Calculated properties

crystal, space group, method, result
Ta5Ga3C, P63/mcm, r2SCAN, crystal density 13.77 g/cm³; energy relative to the most stable decomposition products -4 meV/atom; atomisation energy per atom 6.68 eV per atom; density of states at the Fermi level 0.24 per eV per atom
Ta2WRe, P4/mmm, r2SCAN, crystal density 18.48 g/cm³; energy relative to the most stable decomposition products 10 meV/atom; atomisation energy per atom 8.12 eV per atom; density of states at the Fermi level 0.33 per eV per atom
ZnV4N3, P-6m2, r2SCAN, crystal density 6.51 g/cm³; energy relative to the most stable decomposition products 97 meV/atom; atomisation energy per atom 5.31 eV per atom; density of states at the Fermi level 0.28 per eV per atom
La2Cu2O5, C2/c, r2SCAN+U, crystal density 6.89 g/cm³
CsHf3Bi4Te, P6/mmm, r2SCAN, crystal density 8.89 g/cm³; energy relative to the most stable decomposition products 56 meV/atom; atomisation energy per atom 3.89 eV per atom; density of states at the Fermi level 0.45 per eV per atom
Mg2BC, P63/mmc, r2SCAN, crystal density 2.57 g/cm³; energy relative to the most stable decomposition products 209 meV/atom; atomisation energy per atom 4.23 eV per atom; density of states at the Fermi level 0.25 per eV per atom
Mg2Ti2WN5, P63/mmc, r2SCAN, crystal density 6.85 g/cm³; energy relative to the most stable decomposition products 8 meV/atom; atomisation energy per atom 5.91 eV per atom; density of states at the Fermi level 0.16 per eV per atom
BaCuInS3, Cmcm, vdW-DF3-opt2, crystal density 5.22 g/cm³; energy relative to the most stable decomposition products 33 meV/atom